First-principles data

* Bi2Ga2Se5 in P-3m1, trigonal: TASK electronic density of states near the Fermi level (within about 0.2 eV) 0.139 states/eV per atom
* Cu2TeSe6 in P-31m, trigonal, on the lattice of Pd2TeSe6: HSE06 (remark: doubtful) electronic density of states near the Fermi level (within about 0.2 eV) 0.536 states/eV per atom
* GaBiSe2Te in P3m1: LDA electronic density of states near the Fermi level (within about 0.2 eV) 0.109 states/eV per atom
* Sn4AgAuPd2 in P-3m1, trigonal, +1% uniaxial strain along [0001]: HSE12 electronic density of states near the Fermi level (within about 0.2 eV) 0.274 states/eV per atom, axial stress under uniaxial loading (tensile positive) 1.190 GPa
* In2O in R-3m: TASK electronic density of states near the Fermi level (within about 0.2 eV) 0.171 states/eV per atom
* In2Au4Ca in I4/mmm, tetragonal, -2% biaxial strain in the (100) plane: TASK electronic density of states near the Fermi level (within about 0.2 eV) 0.245 states/eV per atom
* GaTiH6 in R-3m, rhombohedral: PBEsol electronic density of states near the Fermi level (within about 0.2 eV) 0.168 states/eV per atom, GH 60.55 GPa, polycrystalline Young's modulus (Hill) 153.6 GPa, Poisson's ratio (Voigt–Reuss–Hill average) 0.268, vL (polycrystal) 6.863 km/s, transverse acoustic velocity vT in polycrystalline form 3.863 km/s
* Al5Mo4Ir in P4/mmm, tetragonal: vdW-DF3-opt1 electronic density of states near the Fermi level (within about 0.2 eV) 0.625 states/eV per atom
* Sn2NiAuCu in P3m1, trigonal, on the lattice of CuAuAgSn2: TM electronic density of states near the Fermi level (within about 0.2 eV) 0.395 states/eV per atom
* Ir2FeNb in P4/mmm, tetragonal: LDA electronic density of states near the Fermi level (within about 0.2 eV) 0.794 states/eV per atom, mean Fermi velocity ⟨vF⟩ 4.049 10⁵ m/s, spin polarization ratio near the Fermi energy -29.10 %, largest atomic spin magnetic moment 0.685 μB
* Ag4Au5Sb in P3m1, trigonal, at 16 GPa: HSE06 electronic density of states near the Fermi level (within about 0.2 eV) 0.204 states/eV per atom
* CmSe2 in P4/nmm: PBEsol electronic density of states near the Fermi level (within about 0.2 eV) 0.193 states/eV per atom, spin polarization ratio near the Fermi energy -5.59 %, largest atomic spin magnetic moment 6.655 μB
* WHf2Si2Ge in Cmmm, orthorhombic: r²SCAN+SOC electronic density of states near the Fermi level (within about 0.2 eV) 0.533 states/eV per atom
* Al3CoY3Si2 in P-62m, hexagonal, +1.5% shear strain between [0001] and [1-100]: r²SCAN+rVV10 electronic density of states near the Fermi level (within about 0.2 eV) 0.262 states/eV per atom, strain energy 1.420 meV atom⁻¹, shear stress component 1.626 GPa
* PdNb2S4 in C2/m, monoclinic: HISS electronic density of states near the Fermi level (within about 0.2 eV) 0.176 states/eV per atom
* CuPt2Sc in P4/mmm, tetragonal: r2SCAN electronic density of states near the Fermi level (within about 0.2 eV) 0.166 states/eV per atom, mean Fermi velocity ⟨vF⟩ 5.731 10⁵ m/s
* Ni2NbSi in Fm-3m, cubic: PBEsol+SOC electronic density of states near the Fermi level (within about 0.2 eV) 0.520 states/eV per atom
* Zr2B3 in Cmcm, orthorhombic, +2% uniaxial strain along [001]: HSE06 electronic density of states near the Fermi level (within about 0.2 eV) 0.246 states/eV per atom, strain energy 6.795 meV atom⁻¹, axial stress under uniaxial loading (tensile positive) 9.544 GPa
* Cu2Pt3 in R-3m, rhombohedral, at 10 GPa: PBEsol electronic density of states near the Fermi level (within about 0.2 eV) 0.788 states/eV per atom
* Al2Pt2LaAg in P-3m1, trigonal, on the lattice of MgLaPt2Al2: HSE06 electronic density of states near the Fermi level (within about 0.2 eV) 0.541 states/eV per atom
* GaCdTiMg in Pmmm, orthorhombic, -1.5% biaxial strain in the (010) plane, other dimensions held: LAK electronic density of states near the Fermi level (within about 0.2 eV) 0.431 states/eV per atom, mean Fermi velocity ⟨vF⟩ 4.656 10⁵ m/s
* IrMg2Ca in Cmcm, orthorhombic, +1% biaxial strain in the (001) plane, other dimensions held: PBEsol electronic density of states near the Fermi level (within about 0.2 eV) 0.410 states/eV per atom, strain energy 1.620 meV atom⁻¹, average in-plane stress (σxx + σyy)/2 (tensile > 0) 1.223 GPa
* In3MgLa4 in R-3m, rhombohedral: HSE06 electronic density of states near the Fermi level (within about 0.2 eV) 0.505 states/eV per atom
* SrMnAl6 in P4/mmm: HSE06 electronic density of states near the Fermi level (within about 0.2 eV) 0.320 states/eV per atom, spin polarization ratio near the Fermi energy -24.25 %, largest atomic spin magnetic moment 3.826 μB
* chromium gallium carbide MAX phase, -3% biaxial strain in the (0001) plane: r2SCAN electronic density of states near the Fermi level (within about 0.2 eV) 0.652 states/eV per atom, strain energy 23.78 meV atom⁻¹, average in-plane stress (σxx + σyy)/2 (tensile > 0) -12.18 GPa
* AlNi4Zr5 in P4/m, tetragonal, +0.8% uniaxial strain along [110]: optPBE-vdW electronic density of states near the Fermi level (within about 0.2 eV) 0.711 states/eV per atom
* Al3Ru2 in I4/mmm, tetragonal, +1.5% uniaxial strain along [100]: WC (remark: doubtful: the average over energy may be far from the value at the Fermi level itself, and can even change the other way) electronic density of states near the Fermi level (within about 0.2 eV) 0.258 states/eV per atom
* GaCu2Ni3 in Cmmm, orthorhombic, +1% uniaxial strain along [001]: r2SCAN electronic density of states near the Fermi level (within about 0.2 eV) 0.547 states/eV per atom, strain energy 0.242 meV atom⁻¹, axial stress under uniaxial loading (tensile positive) 0.578 GPa
* Ru3Pt2NiAl2 in P4/mmm: vdW-DF2 electronic density of states near the Fermi level (within about 0.2 eV) 0.938 states/eV per atom
* AlV4 in Fmmm, orthorhombic, on the lattice of Nb4Al: r2SCAN electronic density of states near the Fermi level (within about 0.2 eV) 1.595 states/eV per atom
* GaAgSc in P-62m, hexagonal: HSE06 electronic density of states near the Fermi level (within about 0.2 eV) 0.201 states/eV per atom
* HfRuGa2 in Cmcm, on the lattice of HfCoGa2: PBEsol electronic density of states near the Fermi level (within about 0.2 eV) 0.737 states/eV per atom